We ran DFT-r2SCAN on Fe17ZnMg6O31N (P1) and found that its magnetic moment per atom is 1.0 μ_B/atom.
We ran r²SCAN+U on MnLuBO5 (P21/c) and found that its enthalpy of formation is -2.8 eV per atom.
We ran DFT-r2SCAN on the Y-Fe-Os compound Y3Fe7Os2 (R-3m) and found that its cell volume per atom is 16 Å^3/atom.
When Mn2SiO6 (P42/mnm) is calculated with r²SCAN+U, the largest site-resolved magnetic moment is 2.52 μ_B, the μ0M is 0.00 T and the energy of the lowest non-ferromagnetic order relative to the ferromagnetic state is -29 meV per magnetic atom.
When Pd4Al3Ge (R3) is calculated with the RPA on formation and cohesion (on r²SCAN's orbitals), the formation energy in the random phase approximation is -0.80 eV per atom and the cohesive energy E_coh from ACFDT-RPA is 4.27 eV per atom.
When the beryllium aluminum vanadium oxide BeAl2VO6 (P21/c) is calculated with r²SCAN+U, the D_calc is 4.03 g/cm³ and the energy above the convex hull of competing phases is 11 meV per atom.
When Li2MgCdHfO5 (C2) is calculated with DFT-r2SCAN, the enthalpy of formation is -2.6 eV per atom.
We ran DFT-r2SCAN on the barium terbium telluride Ba5TbTe3 (P4/nmm) and found that its D_calc is 4.62 g/cm³, its energy above the convex hull of competing phases is 129 meV per atom and its density of states at the Fermi level is 0.40 per eV per atom.
We ran DFT-PBEsol on Nb2NiPd9 (I4/mmm) and found that its enthalpy of formation is -0.3 eV per atom.
When Sc2ZrO5 (P1) (no spin) is calculated with r²SCAN+rVV10, the computed direct gap Eg^dir is 4.31 eV.
When the lanthanum yttrium iron silicide LaYFe2Si4 (Amm2) is calculated with DFT-r2SCAN, the cell volume per atom is 18 Å^3/atom.
We ran HSE06+D3 on CoIr2S5 (C2/c) and found that its enthalpy of formation is -0.6 eV per atom.